DFT results

OH-terminated amorphous HfO₂ (6.7 OH nm⁻²), HfCl4 adsorbed on a full inhibitor layer of 1-hexyne (bound by BuCCH + OH* → C6H9* + H2O; 5.0 per nm²), less one molecule per cell,, 1.19 nm² surface unit cell | transition-state theory on r²SCAN+rVV10 (remark: not checked against measurements; it binds more strongly between the inhibitors; one patch of a glass that a learned potential made; rates may be too high at low temperature; with estimated vibrations) | Arrhenius parameter Ea of molecular desorption at 250 °C: 0.48 eV | log10 of the attempt frequency for molecular desorption in s⁻¹ at 250 °C: 16.5 | log10 of the molecular desorption rate constant in s⁻¹ at 150 °C: 10.7 | log10 of the molecular desorption rate constant in s⁻¹ at 250 °C: 11.8 | log10 of the molecular desorption rate constant in s⁻¹ at 350 °C: 12.6
bare Cu(111) slab, reaction [C4H10O3Si]H* + RuO4 → [C4H10O3Si]ORuO2(OH)* at a full inhibitor layer of butyltrihydroxysilane (bound by Si(nBu)(OH)3 → SiC4H11O3* + ½ H2; 5.4 per nm²), 1.48 nm² surface unit cell | r²SCAN+rVV10 (remark: not checked against measurements; the reference layer relaxed to a lower form) | transition-state energy relative to the separated reactants: 0.75 eV | activation energy from the adsorbed state: 1.33 eV | reaction energy to the adsorbed products, relative to the separated reactants: -1.03 eV
chlorine-functionalized SiO₂(101) in the α-cristobalite phase with 4.9 Cl per nm², reaction Cl* + Hf(MeCp)2Me(OMe) → Me* + Hf(MeCp)2Cl(OMe) (Hf(MeCp)2Me(OMe) = methoxo(methyl)bis(methylcyclopentadienyl)hafnium), supercell area 1.63 nm², p_gas = 10 Pa | transition-state theory on rev-vdW-DF2//r²SCAN+rVV10 (remark: this method missed its lab check on sticking probabilities; a higher saddle may lie on the way; with estimated vibrations) | base-10 logarithm of the unimolecular rate constant from the adsorbed state in s⁻¹ at 250 °C: -1.3
clean TiN(100) surface, bis(1-dimethylamino-2-propoxo)copper adsorbed on a full inhibitor layer of aniline (bound by aniline → C6H6N* + ½ H2; 4.5 per nm²), less one molecule per cell,, 1.78 nm² surface unit cell | r²SCAN+rVV10 (remark: not checked against measurements; its electronic state is in doubt) | ΔE_ads for the molecularly adsorbed state (negative = stable): -0.86 eV
bare Mo(110) slab, reaction [C4H9S]* + Al(iBu)3 → iBu* + [C4H9S]Al(iBu)2 (Al(iBu)3 = triisobutylaluminium) at a full inhibitor layer of butanethiol (bound by BuSH → C4H9S* + ½ H2; 5.9 per nm²), 1.54 nm² surface unit cell | r²SCAN+rVV10 (remark: not checked against measurements; an inhibitor lifts off the surface, over an unknown barrier; from a constrained structure, not a true saddle) | transition-state energy relative to the separated reactants: 5.87 eV | activation energy from the adsorbed state: 6.57 eV
wurtzite-type CoO(0001) surface with a bridging OH coverage of 5.7 nm⁻² (model of the native oxide of Co), reaction HfCl4 → HfCl3* + Cl* at a full inhibitor layer of (dimethylamino)trimethylsilane (bound by SiMe3(NMe2) + H* → SiC3H9* + C2H7N; 2.8 per nm²), 1.40 nm² surface unit cell | optB88-vdW//r²SCAN+rVV10 (remark: not checked against measurements; a product has no bond to the surface, and might desorb; a surface atom is drawn up, over an unknown barrier; this method nearly closes the oxide's gap) | reaction energy to the adsorbed products, relative to the separated reactants: -0.37 eV
clean TiSi₂(001) with the C54 structure, reaction Si(nPr)(OMe)3 → C6H15O3Si* + H* (by C-H scission; Si(nPr)(OMe)3 = trimethoxy(propyl)silane), supercell area 1.57 nm², p_gas = 10 Pa | transition-state theory on rev-vdW-DF2//r²SCAN+rVV10 (remark: this method missed its lab check on sticking probabilities; a lower, reacted state exists; includes a rearrangement of the surface; the slab has a lower form) | activation energy of the reaction from the adsorbed state, from the local Arrhenius slope at 250 °C: 0.82 eV | base-10 logarithm of the unimolecular rate constant from the adsorbed state in s⁻¹ at 250 °C: 5.2
bare W(110) slab, reaction [C4H9S]* + W(CO)6 → [C4H9S]W(CO)5* + CO at a full inhibitor layer of butanethiol (bound by BuSH → C4H9S* + ½ H2; 6.1 per nm²), less one molecule per cell,, 1.48 nm² surface unit cell | rev-vdW-DF2//r²SCAN+rVV10 (remark: not checked against measurements; the reference layer relaxed to a lower form) | ΔE_rxn (separated reactants → separated products): 0.23 eV
OH-terminated amorphous Al₂O₃ (7.2 OH nm⁻²), reaction O-H* + SiHCl3 → O-SiHCl2* + HCl, supercell area 1.11 nm², p_gas = 10 Pa | transition-state theory on optB88-vdW//r²SCAN+rVV10 (remark: r2SCAN+rVV10 missed its lab check on sticking probabilities; a lower path may exist; an adduct forms first, over the path's highest saddle; includes a surface proton's move; one patch of a glass that a learned potential made; other bonds change too; the slab has a lower form) | log10(r_net / s⁻¹) per site at 150 °C, competing reactions neglected: 4.0 | log10(r_net / s⁻¹) per site at 250 °C, competing reactions neglected: 3.4 | log10(r_net / s⁻¹) per site at 350 °C, competing reactions neglected: 2.9 | log10(r_net / s⁻¹) per site at 450 °C, competing reactions neglected: 2.5
Si(110), with one H on each top Si atom, reaction Si-H* + MoOCl4 → Si-Cl* + MoHOCl3, 1.25 nm² cell | HSE06-D3(BJ)//r²SCAN+rVV10 with a ωB97M-V cluster correction (remark: not checked against measurements; the gaseous product is hardly bound there) | reaction energy to the adsorbed products, relative to the separated reactants: -0.48 eV
bare (010) surface plane of NiSi (Pnma indexing, shortest cell edge along b), reaction C4H9S* → C4H8 + SH* at a full inhibitor layer of butanethiol (bound by BuSH → C4H9S* + H*; 4.4 per nm²), 1.13 nm² surface unit cell | RPBE//r²SCAN+rVV10 (remark: r2SCAN+rVV10 missed its lab check on layers' densities and losses; the slab has a lower form) | activation energy (E_act): 1.87 eV | E_rxn, adsorbed final state: 1.43 eV | energy change of reaction, with the gaseous product released from the surface: 0.50 eV | energy of desorption of the volatile product: -0.93 eV
clean TiC(100) surface, reaction Mo(CO)6 → Mo(CO)5* + CO*, 1.21 nm² surface unit cell | optB88-vdW//r²SCAN+rVV10 (remark: r2SCAN+rVV10 missed its lab check on barriers; the saddle may be that of another motion) | activation energy from the adsorbed state: 0.63 eV | transition-state energy relative to the separated reactants: -0.56 eV
bare Ru(0001) slab, H2O adsorbed on a full inhibitor layer of diethyl sulfide (bound by Et2S → C2H5S* + C2H5*; 2.5 per nm²), 1.57 nm² surface unit cell | r²SCAN+rVV10 (remark: the reference surface relaxed to a lower form) | closest O···Ru contact, O of the molecule to Ru of the surface: 2.30 angstrom | closest H···S contact, H of the molecule to S of the surface: 2.44 angstrom | net Bader charge of the adsorbed molecule: -0.01 e
clean c-TaN(100), distorted, reaction hexyne → C6H9* + H* (by C-H scission, on the surface's metal atoms; hexyne = 3-hexyne), supercell area 1.54 nm², p_gas = 10 Pa | transition-state theory on optB88-vdW//r²SCAN+rVV10 (remark: r2SCAN+rVV10 missed its lab check on sticking probabilities; a structure isn't fully relaxed; its electronic state is in doubt; the ideal slab's distortion is peculiar to this cell) | activation energy of the reaction from the adsorbed state, from the local Arrhenius slope at 250 °C: 1.07 eV | base-10 logarithm of the unimolecular rate constant from the adsorbed state in s⁻¹ at 250 °C: 1.6 | base-10 logarithm of the reverse rate coefficient in s⁻¹ at 250 °C: -2.5 | log10 of the fraction of impinging molecules that react at 250 °C: 0.0
W-terminated WC(0001), bare, reaction HfCl4 → HfCl3* + Cl* at a full inhibitor layer of aniline (bound by aniline → C6H6N* + ½ H2; 3.4 per nm²), supercell area 0.88 nm², p_gas = 10 Pa | transition-state theory on optB88-vdW//r²SCAN+rVV10 (remark: not checked against measurements; the inhibitors move aside, over an unknown barrier; the layer has a lower form; with estimated vibrations) | log10(r_net / s⁻¹) per site at 150 °C, competing reactions neglected: -3.9 | log10(r_net / s⁻¹) per site at 250 °C, competing reactions neglected: -3.3 | log10(r_net / s⁻¹) per site at 350 °C, competing reactions neglected: -2.8
β-Si3N4(0001) with 6.0 Si-H and 6.0 NH per nm², reaction Si-H* + Ru(dmbd)(CO)3 → Si-Ru(CO)3(dmbd·H)* (Ru(dmbd)(CO)3 = tricarbonyl(2,3-dimethylbutadiene)ruthenium), 1.50 nm² cell | rev-vdW-DF2//r²SCAN+rVV10 (remark: r2SCAN+rVV10 missed its lab check on barriers) | activation energy from the adsorbed state: 2.00 eV | transition-state energy relative to the separated reactants: 1.46 eV
(0001) facet of hexagonal La₂O₃ bearing 10.0 hydroxyl (OH) groups per square nanometer, reaction [C6H6N]* + HfCl4 → Cl* + [C6H6N]HfCl3 at a full inhibitor layer of aniline (bound by aniline + OH* → C6H6N* + H2O; 3.3 per nm²), supercell area 1.20 nm², p_gas = 10 Pa | transition-state theory on ωB97M-V//r²SCAN+rVV10 (remark: not checked against measurements; from a constrained structure, not a true saddle; the constraint may raise the top; the products lie above the transition state; the slab has a lower form; the surface has many forms, and lower ones may exist; with estimated vibrations) | activation energy of the reaction from the adsorbed state, from the local Arrhenius slope at 250 °C: 0.27 eV | base-10 logarithm of the unimolecular rate constant from the adsorbed state in s⁻¹ at 250 °C: 10.5 | log10 of the fraction of impinging molecules that react at 250 °C: -0.5
OH-terminated wurtzite ZnO(0001) with a bridging hydroxyl density of 5.6 nm⁻², reaction [C6H6N]* + MoO2Cl2 → Cl* + [C6H6N]MoO2Cl at a full inhibitor layer of aniline (bound by aniline + OH* → C6H6N* + H2O; 4.9 per nm²), less one molecule per cell,, 1.44 nm² surface unit cell | rev-vdW-DF2//r²SCAN+rVV10 (remark: not checked against measurements; an unconfirmed saddle; the polar slab has an unscreened field) | transition-state energy relative to the separated reactants: -0.22 eV | activation energy from the adsorbed state: 0.07 eV
O-MoO₂Br*-bearing amorphous Ta₂O₅ surface with 4.7 OH per nm², made by O-H* + MoO₂Br₂ → O-MoO₂Br* + HBr, reaction MoO2Br* + H2 → MoHO2* + HBr, 1.27 nm² surface unit cell | r²SCAN+rVV10 (remark: not checked against measurements; one patch of a glass that a learned potential made; the precursor's own reaction is doubtful; the slab has a lower form) | transition-state energy relative to the separated reactants: 1.43 eV | reaction energy to the adsorbed products, relative to the separated reactants: 1.19 eV | ΔE_rxn (separated reactants → separated products): 1.55 eV | energy of desorption of the volatile product: 0.36 eV
OH-terminated amorphous InGaZnO₄ (6.9 OH nm⁻²), reaction Ru(tmm)(CO)3 → Ru(tmm)(CO)2* + CO (Ru(tmm)(CO)3 = tricarbonyl(trimethylenemethane)ruthenium) at a full inhibitor layer of aniline (bound by aniline + OH* → C6H6N* + H2O; 4.3 per nm²), supercell area 1.16 nm², p_gas = 10 Pa | transition-state theory on r²SCAN+rVV10 (remark: not checked against measurements; from a constrained structure, not a true saddle; one patch of a glass that a learned potential made; the final products' energy is unknown; the slab has a lower form; with estimated vibrations) | log10(r_net / s⁻¹) per site at 150 °C, competing reactions neglected: -50.4 | log10(r_net / s⁻¹) per site at 250 °C, competing reactions neglected: -40.9 | log10(r_net / s⁻¹) per site at 350 °C, competing reactions neglected: -34.4
a-MoO₃ with 4.1 OH/nm² (Mo native oxide model), reaction MoCl5 → MoCl4* + Cl* at a full inhibitor layer of butylphosphonic acid (bound by BuPO3H2 + OH* → PC4H10O3* + H2O; 3.4 per nm²), 1.46 nm² surface unit cell | HSE06-D3(BJ)//r²SCAN+rVV10 (remark: not checked against measurements; a lower path may exist; a structure isn't fully relaxed; from a constrained structure, not a true saddle; its electronic state is in doubt; may be too low, as electrons probably enter the slab's coarsely sampled conduction band; one patch of a glass that a learned potential made) | transition-state energy relative to the separated reactants: -0.51 eV | activation energy from the adsorbed state: 0.51 eV | ΔETS, inhibited minus uninhibited surface, each at its best site: -0.08 eV